Computed values

| Crystal | Symmetry | System | Method | Result | experimental value |
|---|---|---|---|---|---|
| TiTaRuAl | Pmmm | - | PET-OMat-S (machine-learned potential) | shear modulus (Hill average) 62.16 GPa; Young's modulus (Hill average) 166.1 GPa; Poisson's ratio (Hill average) 0.336; longitudinal speed of sound in a polycrystal 5.152 km/s; transverse speed of sound in a polycrystal 2.558 km/s; elastic Debye temperature 342.1 K | - |
| rhombohedral carbon (C) | R3̄m | started as R-3m (form 2) | optB88-vdW | energy relative to the P63/mmc structure 8.28 meV/atom | - |
| monoclinic Ru₂GeSi | P2₁ | +1.5% uniaxial strain along [010] | GGA-PBE | lowest optical phonon at the zone centre (negative if imaginary) 128.4 cm⁻¹ | - |
| KZnP | P63/mmc | +1% biaxial strain in the (0001) plane | LDA | calculated smallest direct gap 0.672 eV | - |
| Sr3ZrTi2O9 | Cmmm | - | r²SCAN | volume 12.8 Å³/atom | - |
| tetragonal Ba₂HfS₄ | I4/mmm | - | PBE0@PBE | calculated smallest direct gap 2.655 eV | - |
| HfZrN | Pm | +0.75% biaxial strain in the (001) plane | PET-OMat-S (machine-learned potential) | energy relative to the unstrained cell 1.622 meV/atom; mean in-plane stress, positive in tension 2.193 GPa | - |
| cubic lead titanate | - | - | GGA-PBEsol | formation energy -2.35 eV/atom | PbTiO3 (macedonite, P4mm): formation enthalpy -1198.7 kJ/mol, or -2.4847 eV/atom (298.15 K) |